When a neutral Ge vacancy (site 5 of 7) in Ge7C (space group Imm2) (32-atom cell, C-rich) is calculated with r2SCAN meta-GGA, the formation energy E_f is 2.67 eV.
We ran HSE06 hybrid DFT on a neutral vacant Zr site (Va_Zr) (14-fold site) in Zr6MnSn2 (space group P-62m) (27-atom cell, from the pure elements) (remark: doubtful: it includes the strain energy of another functional's geometry) and found that its formation energy E_f is 2.95 eV.
When a neutral vacant Te site (Va_Te) (site 1 of 5) in Pb5Sn3Te8 (space group Cmmm) (32-atom cell, from the pure elements) is calculated with optB86b-vdW (remark: doubtful: it includes the strain energy of another functional's geometry), the formation energy E_f is 2.21 eV.
When a neutral vacant Sb site (Va_Sb) (site 3 of 5) in Sb10Se3 (space group R-3m) (52-atom cell, Sb-rich) is calculated with rVV10, the formation energy E_f is 1.80 eV.
We ran HSE06 hybrid DFT on a neutral Sc-on-Sb antisite (Sc_Sb) in Sc4CoSb (space group C2/c) (24-atom cell, from the pure elements) (remark: doubtful: it includes the strain energy of another functional's geometry) and found that its formation energy E_f is 3.43 eV.
We ran r2SCAN meta-GGA on a neutral vacant S site (Va_S) in Li2PbSnS2Se2 (space group C2) (32-atom cell, from the pure elements) and found that its formation energy E_f is 1.59 eV.
We ran r2SCAN meta-GGA on a neutral vacant K site (Va_K) (5-fold site) in K4ThO4 (space group C2/m) (27-atom cell, from the pure elements) and found that its formation energy E_f is 3.02 eV.
We ran DFT (PBEsol) on neutral interstitial Ru (Ru_i) in BaRuSbO6 (space group P312) (27-atom cell, from the pure elements) and found that its formation energy E_f is 2.19 eV.
When a neutral Si vacancy (next to 2 Si and 8 W) in W9NiSi6 (space group C2) (32-atom cell, from the pure elements) is calculated with DFT (PBEsol), the formation energy E_f is 1.81 eV.
We ran r2SCAN meta-GGA on a neutral vacant Hf site (Va_Hf) (site 3 of 3) in Hf3ZrC2N2 (space group P4mm) (32-atom cell, from the pure elements) (remark: doubtful) and found that its formation energy E_f is 3.91 eV.
We ran PET-OMat-S (machine-learned potential) on a neutral vacant C site (Va_C) (next to 6 W) in Ti2W2C3 (space group R3m) (28-atom cell, from the pure elements) and found that its formation energy E_f is -0.37 eV.
When a neutral Se-on-Pb antisite (Se_Pb) in Li2PbGeSe4 (space group I-42m) (32-atom cell, from the pure elements) is calculated with DFT-LDA (remark: doubtful: it includes the strain energy of another functional's geometry), the formation energy E_f is 1.80 eV.